Calculated properties

Formula; Symmetry; Theory; Result
CsAlF4; P4/mbm; r2SCAN+rVV10; "hole self-trapping energy 1.42 eV; ε_STH − ε_VBM 4.08 eV; self-trapped hole (STH) migration energy 0.25 eV"
CaSn3F12; P-1; r2SCAN; "hole self-trapping energy 1.52 eV; ε_STH − ε_VBM 3.07 eV"
Ca₂TiGeO₆; P2₁/c, No. 14; r2SCAN; "hole self-trapping energy 0.50 eV; ε_STH − ε_VBM 1.49 eV"
Cs₂InAlF₆; Fm3̄m, No. 225; r2SCAN+rVV10; "hole self-trapping energy 1.81 eV; ε_STH − ε_VBM 3.78 eV"
anatase-type ZrO₂; -; r2SCAN; "hole self-trapping energy 0.67 eV; ε_STH − ε_VBM 1.86 eV; depth of the small hole polaron state localised on oxygen 1.86 eV"
KAgGeF₆; P312, No. 149; r2SCAN; "hole self-trapping energy 1.70 eV; ε_STH − ε_VBM 3.62 eV"
TlSbF₆; R3̄, No. 148; r2SCAN+rVV10; "hole self-trapping energy 0.98 eV; ε_STH − ε_VBM 2.56 eV"
Rb2CaCdF6; P4/nbm; r2SCAN; "hole self-trapping energy 0.60 eV; ε_STH − ε_VBM 1.54 eV"